{"formula": "B4 zinc oxide", "case": "substitutional Mo on the Zn site, spin-polarized, total moment 0 μB at charge state +4 and 1 μB at charge state +3", "xc": "hybrid DFT (HSE06)", "remark": "an unsure charge correction; such barriers missed their lab check, and real ones can be far lower", "Eb (Marcus), electron capture, q = +4 [eV]": 0.24, "classical hole capture barrier at charge +3 from the configuration coordinate diagram [eV]": 0.10, "Marcus activation energy for hole capture by the defect in charge state +3 [eV]": 0.10}
{"formula": "rutile titanium dioxide", "case": "substitutional Tc on the Ti site, charge -2, spin 3/2, about Cs symmetry, nucleus: Ti with 6 O at 1.87 to 2.02 Å, 3.56 Å from the atom with the most spin", "xc": "DD-PBE0 on HSE06 geometries", "remark": "hardly checked against measurements for such a metal; this charge is never the stable one; much of the isotropic part may be the PAW potential's error; the orbital term is left out, and may be large", "isotropic hyperfine parameter a for ⁴⁷Ti [MHz]": 1.06}